Calculated properties

crystal & symmetry & case & functional & remark & result \\
\hline
K2HfTaO6 & Fm-3m & neutral N interstitial, 40-atom cell, from the pure elements & HSE & doubtful: it includes the strain energy of another functional's geometry & formation energy -1.02 eV \\
Sn₂GeSe₄ & #12 & - & PET-OMAD-S (machine-learned potential) & - & bulk modulus 44 GPa \\
PtLa₄SeS₂ & #10 & N substituting for S (N_{S}) (site 1 of 2), 1-in-8 replacement & SCAN+rVV10 & - & density of states within about 0.4 eV of the Fermi level 0.639 states/eV per atom \\
TiNaCs₂Br₆(110) slab & #225 & 11.5 Å thin film & r²SCAN & - & net magnetic moment 0.10 μB/atom \\
In3PSb2 & P3m1 & Se substituting for P (site 2 of 2), 1 in 6 & HSE & - & computed gap between filled and empty levels 0.000 eV \\
TiNb2Ga4 & I4/mmm & (101) surface, 12.6 Å film & r²SCAN+SOC & - & density of states within about 0.2 eV of the Fermi level 0.492 states/eV per atom \\
InAlAsSb & Pm & - & r²SCAN & - & computed widest gap near the Fermi level 0.657 eV; computed gap between filled and empty levels 0.657 eV \\
NbScGe & #139 & neutral vacancy on the Ge sublattice (V_{Ge}), 30 atoms/cell & GGA-PBEsol & - & density of states within about 0.4 eV of the Fermi level 0.875 states/eV per atom \\
ZnTe & F-43m & Pt substituting for Zn, 1 in 16 & MACE-MPA-0 (machine-learned potential) & - & substitution energy 1.15 eV \\
Ga₂Mg₃Ba(100) slab & #12 & 7.7 Å thin film & MACE-MPA-0 (machine-learned potential) & - & surface energy 0.54 J/m2 \\
Ca₂CdSbBi & #36 & - & r²SCAN & without LO-TO splitting & highest zone-center phonon frequency 226 cm-1 \\
lacunar spinel GaV₄Se₈ & #216 & - & PBEsol+DMFT & - & largest lasting moment of a d shell in the paramagnet 1.039 μB; largest instantaneous moment of a d shell 2.070 μB; mass enhancement of the quasiparticles 2.460 \\
Sr2Au3Ga6 & P31m & neutral Ga vacancy (3-fold site), 33-atom cell, from the pure elements & MACE-MPA-0 (machine-learned potential) & - & formation energy 1.01 eV \\
GaIn₃Zn₄Mg₂O₁₂ & #6 & - & MACE-MPA-0+D3(BJ) (machine-learned potential) & - & transverse speed of sound in a polycrystal 2.576 km/s; elastic Debye temperature 371.4 K \\
Ru₃TiSc₂Si₃(010) slab & #38 & 11.6 Å thin film & GGA-PBEsol & - & work function 3.87 eV \\
B19′ PdTi & - & - & HSE & - & density of states within about 0.2 eV of the Fermi level 0.770 states/eV per atom; mean Fermi velocity 3.762 10⁵ m/s \\
Ag₄Lu & #87 & - & GGA-PBEsol & - & density of states within about 0.2 eV of the Fermi level 0.309 states/eV per atom \\
ZnLiKTe₂ & #12 & - & SevenNet-0 (machine-learned potential) & - & formation energy -0.87 eV/atom \\
SnGe2Si3C2 & Cm & - & MACE-MPA-0 (machine-learned potential) & doubtful: it relaxed to a cell whose proportions differ from the given one's by over 8% & bulk modulus 97 GPa \\
CdZnCaTeO₆ & #146 & - & HSE & - & mean electron effective mass 0.32 m_e \\
Pd6TeS5 & R32 & - & GGA-PBEsol & doubtful: the cell and its end members may not have kept one structure & energy of mixing from PdTe and PdS in the P63/mmc structure 30.17 meV/atom \\
Pd₆Y₂B & #225 & neutral Pd-on-Y antisite (Pd_{Y}), 36 atoms/cell & optB86b-vdW & - & density of states within about 0.4 eV of the Fermi level 0.404 states/eV per atom \\
Ni₂ZrSi₂ & #139 & - & r²SCAN & - & density of states within about 0.4 eV of the Fermi level 0.582 states/eV per atom \\
W₃NbSe₄Te₄ & #156 & neutral vacancy on the Te sublattice (V_{Te}) (site 3 of 4), 36-atom cell, chemical potentials of the pure elements & r²SCAN+rVV10 & - & formation energy 1.84 eV \\